Simulation summary

Within DFT (r2SCAN), AgAu4Zn3 (No. 139) is found to have an electrons per atom (filled shells, Ag 4d) of 9.9, a band centre from the Fermi level (filled shells, Ag 4d) of -4.93 eV, an electrons per atom (filled shells, Au 5d) of 9.8, a band centre from the Fermi level (filled shells, Au 5d) of -4.92 eV, an electrons per atom (filled shells, Zn 3d) of 10 and a band centre from the Fermi level (filled shells, Zn 3d) of -7.82 eV.
GeHf9Mo4 (No. 194) was studied in DFT (r2SCAN), where its electrons per atom (filled shells, Ge 4p) equals 3.3 and its band centre from the Fermi level (filled shells, Ge 4p) equals -3.16 eV.
Within r2SCAN+rVV10, C6H16Cl4N4Pt (No. 14) is found to have an electrons per atom (filled shells, C 2p) of 2.8, a band centre from the valence band top (filled shells, C 2p) of -4.60 eV, an electrons per atom (filled shells, Cl 3p) of 5.4 and a band centre from the valence band top (filled shells, Cl 3p) of -2.04 eV.
CaPSc (No. 139) was studied in DFT (r2SCAN), where its electrons per atom (filled shells, Sc 3d) equals 2.0, its band centre from the Fermi level (filled shells, Sc 3d) equals -1.81 eV, its electrons per atom (filled shells, P 3p) equals 4.6 and its band centre from the Fermi level (filled shells, P 3p) equals -3.54 eV.
Within r2SCAN+rVV10, AuGeSb2 (I-42d) is found to have an electrons per atom (filled shells, Sb 5s) of 1.7, a band centre from the Fermi level (filled shells, Sb 5s) of -9.44 eV, an electrons per atom (filled shells, Sb 5p) of 3.3 and a band centre from the Fermi level (filled shells, Sb 5p) of -3.15 eV.
AlGa2Rh5 (No. 55) was studied in DFT (r2SCAN), where its electrons per atom (filled shells, Al 3p) equals 2.0 and its band centre from the Fermi level (filled shells, Al 3p) equals -3.92 eV.
KTaCl6 (C2/c) was studied in r2SCAN+rVV10, where its electrons per atom (filled shells, K 3p) equals 6.0, its band centre from the valence band top (filled shells, K 3p) equals -11.63 eV, its electrons per atom (filled shells, Ta 5d) equals 3.2, its electrons per atom (filled shells, Cl 3p) equals 5.4 and its band centre from the valence band top (filled shells, Cl 3p) equals -1.58 eV.
Within DFT (r2SCAN), TmAgSn (P63mc) is found to have an electrons per atom (filled shells, Sn 5p) of 3.3 and a band centre from the Fermi level (filled shells, Sn 5p) of -2.80 eV.
AlC2Ti4 (No. 63) was studied in DFT (r2SCAN), where its electrons per atom (filled shells, Ti 3d) equals 2.8, its band centre from the Fermi level (filled shells, Ti 3d) equals -2.05 eV, its electrons per atom (filled shells, Al 3p) equals 2.5, its band centre from the Fermi level (filled shells, Al 3p) equals -2.14 eV, its electrons per atom (filled shells, C 2p) equals 3.4 and its band centre from the Fermi level (filled shells, C 2p) equals -3.17 eV.
Ge8NiY4 (No. 25) was studied in DFT (r2SCAN), where its electrons per atom (filled shells, Ge 4p) equals 2.8 and its band centre from the Fermi level (filled shells, Ge 4p) equals -2.83 eV.
AgBr4KMn (No. 11) was studied in r2SCAN+U+rVV10, where its electrons per atom (filled shells, K 3p) equals 6.0, its band centre from the valence band top (filled shells, K 3p) equals -12.80 eV, its electrons per atom (filled shells, Ag 4d) equals 9.9, its band centre from the valence band top (filled shells, Ag 4d) equals -2.11 eV, its electrons per atom (filled shells, Mn 3d) equals 5.2 and its band centre from the valence band top (filled shells, Mn 3d) equals -3.29 eV.
α-CrF4 (No. 136) was studied in r2SCAN+U+rVV10, where its electrons per atom (filled shells, Cr 3d) equals 3.7, its band centre from the valence band top (filled shells, Cr 3d) equals -3.39 eV, its electrons per atom (filled shells, F 2p) equals 5.5 and its band centre from the valence band top (filled shells, F 2p) equals -3.37 eV.